Computed values

Formula  Case  Method  Remark  Core-level Hf 4f7/2 binding-energy shift (relative to the substrate's own line) [eV]
pristine monoclinic HfO2(001)  surface Hf atom (bonded to 4 O, and to 2 F of the adsorbate; 0.9 Å below the adsorbate-free surface's top heavy atom) beside reacted NF3 (split into N (on O) and 3 × F (on Hf)), coverage 0.95 × 10¹⁴ cm⁻²  PBEsol ΔSCF on r2SCAN+rVV10 geometries  its lab check passed, but had no case like this; the surface is metastable, as it has a lower form; other products may be lower; less sure for a transition metal in a compound  0.31